DFT results

crystal & system & theory & remark & result \\
\hline
Si (silicon) & substitutional Y dopant (Y_Si) & DD-RSH-CAM & this method missed its lab check & q_max (stable charge states) 1 e; lowest stable charge state -1 e \\
bixbyite yttrium oxide & Zn at the Y position (Zn_Y), at the 24d position, 6 × O at ⟨d⟩ = 2.28 Å & HSE06 & a charge may not be stable; a further charge may be stable; not checked against measurements & q_max (stable charge states) 2 e \\